Calculated properties

crystal & space group & case & functional & remark & result \\
\hline
beta-Ga$_{2}$O$_{3}$ & C2/m, no. 12 & $\mathrm{Sb_{Ga}}$, charge +1, spin 1/2, on the Ga site with 6 O at a mean 2.00 Å, about Cs symmetry, nucleus: O with 3 Ga at 1.89 to 2.15 Å and 1 Sb at 2.09 Å, 2.09 Å from the atom with the most spin & DD-PBE0 on HSE06 geometries & this charge is never the stable one; the sign means little, as η is near 1 & eQV_zz/h at the ¹⁷O nucleus 2.16 MHz \\
monoclinic HfO$_{2}$ & - & $\mathrm{Nb_{Hf}}$-$\mathrm{V_{O}}$ complex, charge -1, spin 1, on the O site with 4 Hf at a mean 2.20 Å, about C1 symmetry, nucleus: O with 3 Hf at 2.04 to 2.13 Å, 3.52 Å from the atom with the most spin & HSE06 hybrid DFT & the sign means little, as η is near 1 & eQV_zz/h at the ¹⁷O nucleus 0.82 MHz; electric field gradient asymmetry parameter 0.99 \\